DFT results

compound  case  theory  remark  result
AlN(10-10) surface with every topmost Al capped by one NH<sub>2</sub> and every topmost N by one H  surface N atom (bonded to 2 H and Al, and to Mg of the adsorbate; donating an H bond to N; level with the adsorbate-free surface's top heavy atom) beside the adsorbed product of the step N-H* + MgCp2 → N-Mg(C5H5)* + CpH, coverage = 1.08/nm2  PBEsol ΔSCF on r²SCAN+rVV10 geometries  its lab check passed, but had no case like this; the product may have lower forms  N 1s binding energy (referenced to the vacuum level of the adsorbate-free surface, calibrated to one measured line) 402.36 eV; N 1s BE shift from the substrate signal 1.42 eV
bare cubic TaN(100), distorted  surface N atom (bonded to 5 Ta, and to Hf of the adsorbate; 0.5 Å below the adsorbate-free surface's top heavy atom) beside intact adsorbed HfI4, coverage 0.65 per nm²  RPBE ΔSCF on r²SCAN+rVV10 geometries  its lab check passed, but had no case like this; the thin slab distorts; the surface is metastable, as it has a lower form; the slab is probably too thin, so it may be 0.4 eV off  E<sub>B</sub>(N 1s) (E<sub>F</sub> = 0, calibrated to one experimental line) 398.25 eV; N 1s BE shift from the substrate signal -0.20 eV
pristine titanium (0001) substrate  N atom (in H3N2; bonded to 2 H and N, and to Ti of the surface) of the adsorbed product of the step N2H4 → NHNH2* + H* (N2H4 dissociates at a bond to H), coverage = 0.84/nm2  RPBE ΔSCF on r²SCAN+rVV10 geometries  its lab check passed, but had no case like this; the product may have lower forms  E<sub>B</sub>(N 1s) (E<sub>F</sub> = 0, calibrated to one experimental line) 400.45 eV
bare β-Si3N4(0001)  N atom (bonded to 2 C and Sn; N-C 1.37 to 1.46 Å, N-Sn 2.10 Å) of intact adsorbed Sn(NMe2)4, coverage 0.67 per nm²  r²SCAN ΔSCF on r²SCAN+rVV10 geometries  its lab check passed, but had no case like this; the surface is metastable, as it has a lower form  N 1s binding energy (referenced to the vacuum level of the adsorbate-free surface, calibrated to one measured line) 404.58 eV; N 1s BE shift from the substrate signal 1.94 eV; initial-state component of the N 1s binding energy shift with respect to the substrate line 2.09 eV; N 1s XPS shift due to final-state effects, measured from the substrate's own peak -0.15 eV
(101)-oriented α-cristobalite SiO<sub>2</sub> with a single-silanol surface concentration of 4.9 × 10¹⁴ cm⁻²  N atom (in C4H12NOSi; bonded to H, C and Si; accepting an H bond from O, donating an H bond to O) of the adsorbed product of the step O-SiH2(NHtBu)* + OH → O-SiH(NHtBu)(OH)* + H (earlier: SiH2(NHtBu)2 binds at O-H and loses NHtBu as tBuNH2), coverage = 0.61/nm2  PBEsol ΔSCF on r²SCAN+rVV10 geometries  its lab check passed, but had no case like this; the product may have lower forms  N 1s binding energy (referenced to the vacuum level of the adsorbate-free surface, calibrated to one measured line) 404.10 eV
OH-terminated m-HfO<sub>2</sub>(001) (7.6 bridging OH nm⁻²)  N atom (bonded to 2 C and Hf; one of 2 alike) of intact adsorbed HfCp(NMe2)3, coverage = 0.95/nm2  r²SCAN ΔSCF on r²SCAN+rVV10 geometries  its lab check passed, but had no case like this; partly dissociated, with a bond stretched by over 18%; at best metastable, as a reacted form is lower  N 1s binding energy (referenced to the vacuum level of the adsorbate-free surface, calibrated to one measured line) 402.45 eV
clean (100)-oriented TiN surface  surface N atom (bonded to 5 Ti, and to Ta of the adsorbate; 0.1 Å above the adsorbate-free surface's top heavy atom) beside intact adsorbed TaF5, coverage = 0.86/nm2  r²SCAN ΔSCF on r²SCAN+rVV10 geometries  its lab check passed, but had no case like this  E<sub>B</sub>(N 1s) (E<sub>F</sub> = 0, calibrated to one experimental line) 397.67 eV; N 1s BE shift from the substrate signal 0.46 eV; initial-state component of the N 1s binding energy shift with respect to the substrate line 0.32 eV; N 1s XPS shift due to final-state effects, measured from the substrate's own peak 0.14 eV
pristine (101) facet of anatase TiO<sub>2</sub>  N atom (bonded to H, N and C; donating an H bond to O) of intact adsorbed benzotriazole, coverage = 0.86/nm2  r²SCAN ΔSCF on r²SCAN+rVV10 geometries  its lab check passed, but had no case like this  N 1s binding energy (referenced to the vacuum level of the adsorbate-free surface, calibrated to one measured line) 406.25 eV
Ru(0001), with a full layer of H in fcc hollows  N atom (bonded to 2 C and Si; N-C 1.46 to 1.47 Å, N-Si 1.72 Å) of intact adsorbed SiH2(NEt2)2, coverage 0.63 per nm²  r²SCAN ΔSCF on r²SCAN+rVV10 geometries  its lab check passed, but had no case like this; at best metastable, as a reacted form is lower  E<sub>B</sub>(N 1s) (E<sub>F</sub> = 0, calibrated to one experimental line) 398.02 eV
pristine tungsten (110) substrate  N atom (bonded to 2 C and Si) of intact adsorbed SiH3(NiPr2), coverage = 0.88/nm2  PBEsol ΔSCF on r²SCAN+rVV10 geometries  its lab check passed, but had no case like this; partly dissociated, with a bond stretched by over 18%; at best metastable, as a reacted form is lower  E<sub>B</sub>(N 1s) (E<sub>F</sub> = 0, calibrated to one experimental line) 398.18 eV